Relaxed structures from a DFT study of the reaction O-Si(OMe)3* + H2O → O-Si(OH)(OMe)2* + MeOH (co-reactant's ligand exchange; following O-H* + Si(OMe)4 → O-Si(OMe)3* + MeOH; the grafted Si is bonded to one O of the surface) on amorphous SiO2 with 4.1 OH per nm²

They can include metastable forms and reference structures, such as a clean host or a free molecule. Learned potentials proposed many of the starting structures, and made any amorphous part.

A slab (C2H18O63Si30), relaxed in r2SCAN+rVV10 with the first 34 atoms held:
113
Lattice="12.0481 0 0 -0.1842 12.0409 0 0 0 27.5" pbc="T T F"
H 6.495 8.504 6
H 1.397 2.37 6.221
H 5.891 4.253 6.189
H 11.44 11.547 6.236
O 0.269 11.59 6.618
O 0.771 2.226 6.933
O 8.161 3.645 7.092
H 10.634 4.226 7.212
Si 6.606 3.958 7.436
Si 6.571 8.685 7.449
Si 0.771 0.764 7.654
O 7.192 10.182 7.744
H 2.94 4.14 7.884
Si 9.444 3.98 8.027
O 5.941 2.668 8.148
O 7.549 7.546 8.092
O 5.076 8.57 8.086
O 2.237 0.405 8.21
O 6.488 5.182 8.481
O 9.145 0.083 8.704
O 11.695 0.874 8.784
O 9.067 5.368 8.81
O 3.884 10.753 8.875
O 9.703 2.679 8.951
Si 7.654 6.183 8.968
Si 7.948 10.878 9
Si 3.326 0.06 9.346
Si 10.2 1.178 9.301
Si 4.285 9.267 9.312
O 8.806 9.659 9.647
O 2.968 8.441 9.835
O 6.863 11.426 10.101
O 5.329 9.28 10.562
O 2.308 11.819 10.685
Si 3.01 4.297 9.332
O 3.002 5.892 9.47
O 4.471 1.166 9.663
Si 5.364 2.518 9.669
O 4.381 3.749 9.987
O 1.805 3.59 10.16
O 7.32 6.417 10.536
Si 2.848 7.024 10.582
O 6.528 2.638 10.809
O 10.357 1.094 10.9
Si 9.199 9.469 11.213
O 1.411 6.789 11.3
O 10.694 9.977 11.48
O 11.734 3.273 11.568
O 4.134 7.035 11.583
Si 1.302 3.311 11.677
O 8.998 7.957 11.711
Si 7.115 11.494 11.705
O 9.053 3.184 11.779
Si 10.457 2.355 11.918
Si 4.964 8.405 11.914
O 7.974 0.87 12.009
Si 7.617 2.44 11.997
Si 7.655 7.079 11.967
Si 2.012 0.282 12.139
O 8.192 10.369 12.104
O 1.953 1.915 12.227
O 0.335 11.782 12.354
O 6.411 8.003 12.489
O 1.7 4.568 12.655
O 5.881 11.349 12.743
Si 1.181 6.118 12.766
Si 11.462 10.541 12.782
O 3.98 9.271 12.854
O 7.932 6.046 13.171
O 0.297 9.294 13.299
O 2.759 11.63 13.274
O 10.721 1.792 13.402
O 11.722 6.138 13.37
O 7.147 2.746 13.519
O 1.983 7.152 13.744
O 10.414 11.165 13.874
Si 3.371 10.284 13.961
Si 10.317 0.629 14.446
Si 1.189 8.448 14.365
Si 5.952 11.296 14.396
H 8.008 10.421 14.557
O 8.746 0.839 14.748
Si 8.246 6.476 14.725
O 9.698 7.226 14.72
Si 7.437 1.818 14.842
Si 11.185 6.622 14.856
O 2.291 9.5 14.888
O 7.115 10.266 14.884
O 4.564 10.708 14.944
O 6.235 0.751 14.981
H 7.02 8.34 15.14
H 1.817 2.016 15.222
H 2.119 3.761 15.327
O 7.104 7.401 15.361
O 0.136 7.799 15.41
O 8.383 5.129 15.632
O 11.179 0.809 15.79
C 1.738 2.895 15.867
O 11.072 5.392 15.885
H 7.683 3.707 15.988
H 11.682 4.622 15.975
H 9.296 5.011 15.968
O 7.558 2.739 16.152
O 0.367 3.151 16.203
H 2.323 2.739 16.773
Si 11.463 1.998 16.877
H 9.221 2.549 16.984
O 10.111 2.74 17.325
O 0.265 1.379 18.096
H 11.568 11.419 18.22
C 11.894 0.251 18.861
H 10.963 0.468 19.39
H 0.626 0.034 19.589

A slab (C2H18O63Si30), relaxed in r2SCAN+rVV10 with the first 34 atoms held:
113
Lattice="12.0481 0 0 -0.1842 12.0409 0 0 0 27.5" pbc="T T F"
H 6.495 8.504 6
H 1.397 2.37 6.221
H 5.891 4.253 6.189
H 11.44 11.547 6.236
O 0.269 11.59 6.618
O 0.771 2.226 6.933
O 8.161 3.645 7.092
H 10.634 4.226 7.212
Si 6.606 3.958 7.436
Si 6.571 8.685 7.449
Si 0.771 0.764 7.654
O 7.192 10.182 7.744
H 2.94 4.14 7.884
Si 9.444 3.98 8.027
O 5.941 2.668 8.148
O 7.549 7.546 8.092
O 5.076 8.57 8.086
O 2.237 0.405 8.21
O 6.488 5.182 8.481
O 9.145 0.083 8.704
O 11.695 0.874 8.784
O 9.067 5.368 8.81
O 3.884 10.753 8.875
O 9.703 2.679 8.951
Si 7.654 6.183 8.968
Si 7.948 10.878 9
Si 3.326 0.06 9.346
Si 10.2 1.178 9.301
Si 4.285 9.267 9.312
O 8.806 9.659 9.647
O 2.968 8.441 9.835
O 6.863 11.426 10.101
O 5.329 9.28 10.562
O 2.308 11.819 10.685
Si 3.01 4.297 9.332
O 3.003 5.892 9.468
O 4.471 1.166 9.663
Si 5.364 2.518 9.669
O 4.381 3.749 9.987
O 1.806 3.591 10.161
O 7.319 6.417 10.536
Si 2.848 7.023 10.581
O 6.528 2.638 10.809
O 10.357 1.094 10.9
Si 9.199 9.469 11.213
O 1.411 6.787 11.299
O 10.693 9.978 11.481
O 11.735 3.273 11.568
O 4.134 7.035 11.583
Si 1.302 3.311 11.677
O 8.998 7.957 11.711
Si 7.115 11.494 11.705
O 9.053 3.183 11.779
Si 10.457 2.355 11.918
Si 4.964 8.405 11.914
O 7.973 0.87 12.011
Si 7.617 2.44 11.997
Si 7.655 7.08 11.966
Si 2.012 0.281 12.139
O 8.191 10.369 12.104
O 1.954 1.915 12.227
O 0.334 11.783 12.354
O 6.411 8.003 12.489
O 1.7 4.567 12.656
O 5.88 11.347 12.742
Si 1.182 6.117 12.766
Si 11.46 10.543 12.783
O 3.979 9.271 12.854
O 7.933 6.046 13.17
O 0.295 9.296 13.301
O 2.759 11.629 13.273
O 10.721 1.794 13.402
O 11.723 6.137 13.371
O 7.146 2.747 13.519
O 1.983 7.153 13.743
O 10.413 11.168 13.875
Si 3.371 10.283 13.961
Si 10.317 0.632 14.448
Si 1.189 8.449 14.365
Si 5.952 11.295 14.395
H 8.01 10.425 14.562
Si 8.247 6.475 14.724
O 9.698 7.225 14.719
O 8.746 0.844 14.751
Si 7.435 1.82 14.842
Si 11.186 6.621 14.856
O 2.292 9.499 14.888
O 7.115 10.266 14.884
O 4.565 10.707 14.944
O 6.235 0.75 14.979
H 1.801 2.094 15.129
H 7.022 8.34 15.14
O 7.105 7.4 15.361
O 0.137 7.799 15.41
H 2.159 3.802 15.453
O 8.382 5.128 15.63
O 11.18 0.812 15.792
C 1.739 2.89 15.875
O 11.072 5.392 15.887
H 7.677 3.708 15.988
H 11.684 4.625 15.98
H 9.295 5.006 15.965
O 7.549 2.74 16.153
O 0.37 3.151 16.215
H 2.299 2.604 16.765
Si 11.456 2.001 16.881
H 9.212 2.553 16.975
O 10.102 2.753 17.311
O 0.242 1.382 18.11
H 11.472 11.445 18.256
C 11.849 0.274 18.89
H 10.943 0.529 19.444
H 0.592 0.029 19.596

A slab (C2H18O63Si30), relaxed in r2SCAN+rVV10 with the first 34 atoms held:
113
Lattice="12.0481 0 0 -0.1842 12.0409 0 0 0 27.5" pbc="T T F"
H 6.495 8.504 6
H 1.397 2.37 6.221
H 5.891 4.253 6.189
H 11.44 11.547 6.236
O 0.269 11.59 6.618
O 0.771 2.226 6.933
O 8.161 3.645 7.092
H 10.634 4.226 7.212
Si 6.606 3.958 7.436
Si 6.571 8.685 7.449
Si 0.771 0.764 7.654
O 7.192 10.182 7.744
H 2.94 4.14 7.884
Si 9.444 3.98 8.027
O 5.941 2.668 8.148
O 7.549 7.546 8.092
O 5.076 8.57 8.086
O 2.237 0.405 8.21
O 6.488 5.182 8.481
O 9.145 0.083 8.704
O 11.695 0.874 8.784
O 9.067 5.368 8.81
O 3.884 10.753 8.875
O 9.703 2.679 8.951
Si 7.654 6.183 8.968
Si 7.948 10.878 9
Si 3.326 0.06 9.346
Si 10.2 1.178 9.301
Si 4.285 9.267 9.312
O 8.806 9.659 9.647
O 2.968 8.441 9.835
O 6.863 11.426 10.101
O 5.329 9.28 10.562
O 2.308 11.819 10.685
Si 3.002 4.302 9.335
O 3.001 5.896 9.485
O 4.474 1.165 9.665
Si 5.361 2.522 9.67
O 4.374 3.749 9.985
O 1.794 3.603 10.163
O 7.339 6.42 10.542
Si 2.842 7.03 10.595
O 6.523 2.657 10.817
O 10.371 1.095 10.896
Si 9.208 9.474 11.208
O 1.411 6.799 11.324
O 10.718 9.963 11.415
O 11.748 3.266 11.603
O 4.126 7.051 11.601
Si 1.316 3.321 11.691
O 9.01 7.969 11.737
Si 7.128 11.504 11.706
O 9.072 3.197 11.754
Si 10.465 2.35 11.918
Si 4.965 8.416 11.92
O 8.001 0.882 11.961
Si 7.64 2.448 11.977
Si 7.663 7.091 11.972
Si 2.013 0.304 12.13
O 8.205 10.38 12.098
O 1.992 1.931 12.216
O 0.324 11.824 12.309
O 6.416 8.01 12.482
O 1.719 4.577 12.66
Si 11.513 10.526 12.698
Si 1.177 6.114 12.787
O 5.906 11.406 12.77
O 4.011 9.296 12.878
O 7.928 6.07 13.195
O 0.415 9.312 13.165
O 2.742 11.638 13.268
O 10.675 1.759 13.4
O 11.711 6.135 13.379
O 7.223 2.722 13.524
O 1.973 7.141 13.782
O 10.457 11.078 13.812
Si 3.364 10.307 13.965
Si 1.184 8.473 14.327
Si 10.342 0.529 14.388
Si 5.936 11.369 14.424
O 8.752 0.658 14.677
Si 7.561 1.777 14.823
Si 8.141 6.502 14.759
Si 11.286 6.538 14.932
O 2.29 9.511 14.889
O 7.095 10.344 14.941
H 7.99 10.695 14.863
O 6.272 0.817 15.034
O 9.705 6.82 14.953
O 4.54 10.787 14.951
H 7.19 8.616 15.06
H 2.972 2.843 15.162
O 7.195 7.671 15.298
O 0.041 7.919 15.323
O 0.984 2.496 15.487
O 11.185 0.686 15.743
H 2.034 4.264 15.684
O 7.682 5.245 15.721
C 2.18 3.193 15.825
H 7.837 3.678 15.932
O 11.759 5.445 15.993
O 7.96 2.705 16.074
H 11.265 4.629 16.213
H 7.066 5.549 16.394
Si 11.887 1.953 16.487
H 9.811 2.859 16.699
O 10.751 3.103 16.732
H 2.468 3.007 16.863
H 2.17 0.482 17.313
H 0.628 11.487 17.81
O 0.436 1.489 17.913
C 1.335 0.383 18.013
H 1.726 0.363 19.028
